| compound | case | method | remark | transition level above valence band of 4H-SiC (+1/0) [eV] |
|---|---|---|---|---|
| H_i near the interface of nitrided SiO2 with polar-face 4H-SiC | 1.0 Å into the 4H-SiC from interface 1, the Si face, (0001), of 4H-SiC against nitrided SiO2, bonded to 1 C + 1 Si at charge +1, bonded to 2 Si at charge -1 | TASK | one site in one model; a metastable level in HSE06; the same calculation in HSE06 missed its lab check | 2.03 |